Computed values

r²SCAN+rVV10 gives pentakis(dimethylamido)tantalum adsorbed on Cu₂O(100) with bridging OH at an areal density of 5.6/nm², standing in for copper's native oxide (supercell area of 1.43 nm²) a shortest distance from the molecule's H to the surface's Cu of 2.54 Å and a net molecular charge in the adsorbed state (Bader partitioning) of -0.01 e.
r²SCAN+rVV10 gives tetrakis(ethylmethylamido)hafnium adsorbed on a full inhibitor layer of pyridine (bound by pyridine → C5H4N* + ½ H2; 4.7 per nm²), less one molecule per cell, on pristine Cu(111) (supercell area of 1.48 nm²) a shortest distance from the molecule's H to the surface's Cu of 2.74 Å, a height of the precursor's Hf relative to the undisturbed layer's topmost non-H atom of 2.5 Å and a net molecular charge in the adsorbed state (Bader partitioning) of -0.04 e.